Simulation summary

Na3AlAs2 (Ibam) by DFT (r2SCAN) → high-frequency relative permittivity 6.44
Sr(N3)2 (Fddd) by DFT (r2SCAN) → high-frequency relative permittivity 2.84, frequency of the lowest-lying optic mode at the zone centre 56 cm-1, highest phonon frequency at Γ with the non-analytical term correction 2247 cm-1
aluminium vanadate (Fd-3m) by DFT (r2SCAN) → high-frequency relative permittivity 4.02, min. optical phonon freq. 153 cm-1, highest phonon frequency at Γ with the non-analytical term correction 1049 cm-1, Reststrahlen band width (Re ε < 0) within 770–1250 cm⁻¹ 205 cm-1
SrZnAsF (P4/nmm) by DFT (r2SCAN) → high-frequency relative permittivity 6.83
Cs2NaAl3F12 (R-3m) by DFT (r2SCAN) → high-frequency relative permittivity 2.04
Ca2PbSnSe4 (Cmmm) by DFT (r2SCAN) → high-frequency relative permittivity 14.39
Lu(BF4)F2 (Pnma) by DFT (r2SCAN) → high-frequency relative permittivity 2.02, frequency of the lowest-lying optic mode at the zone centre 28 cm-1, highest phonon frequency at Γ with the non-analytical term correction 1161 cm-1
MgAl2S4 (Pnma) by DFT (r2SCAN) → high-frequency relative permittivity 4.97, frequency of the lowest-lying optic mode at the zone centre 71 cm-1, highest phonon frequency at Γ with the non-analytical term correction 541 cm-1, mean wavenumber of the polar vibrational modes 287 cm-1
RbLu2F7 (Cccm) by DFT (r2SCAN) → high-frequency relative permittivity 2.15, frequency of the lowest-lying optic mode at the zone centre -46 cm-1, highest phonon frequency at Γ with the non-analytical term correction 573 cm-1
double perovskite Sr2SmTaO6 by DFT (r2SCAN) → high-frequency relative permittivity 4.09, frequency of the lowest-lying optic mode at the zone centre 79 cm-1, highest phonon frequency at Γ with the non-analytical term correction 789 cm-1, mean wavenumber of the polar vibrational modes 150 cm-1
NaTlPtS2 (Cmc21) by DFT (PBE) → high-frequency relative permittivity 10.07, frequency of the lowest-lying optic mode at the zone centre 25 cm-1, highest phonon frequency at Γ with the non-analytical term correction 326 cm-1
TaO(AsO4) (Pnma) by DFT (r2SCAN) → high-frequency relative permittivity 3.77, frequency of the lowest-lying optic mode at the zone centre 41 cm-1, highest phonon frequency at Γ with the non-analytical term correction 1032 cm-1, mean wavenumber of the polar vibrational modes 161 cm-1
Y3GaS6 (Cmc2_1) by DFT (r2SCAN) → high-frequency relative permittivity 5.95, frequency of the lowest-lying optic mode at the zone centre 83 cm-1, highest phonon frequency at Γ with the non-analytical term correction 386 cm-1
CdZr(BO3)2 (R-3) by DFT (r2SCAN) → high-frequency relative permittivity 3.63, frequency of the lowest-lying optic mode at the zone centre 134 cm-1, highest phonon frequency at Γ with the non-analytical term correction 1383 cm-1
tetragonal BiOBr (P4/nmm) by DFT (r2SCAN) → high-frequency relative permittivity 5.70, frequency of the lowest-lying optic mode at the zone centre 53 cm-1, highest phonon frequency at Γ with the non-analytical term correction 522 cm-1, mean wavenumber of the polar vibrational modes 57 cm-1
La3SbO6 (Cmc2_1) by hybrid DFT (HSE06) → high-frequency relative permittivity 4.02, frequency of the lowest-lying optic mode at the zone centre -53 cm-1, highest phonon frequency at Γ with the non-analytical term correction 674 cm-1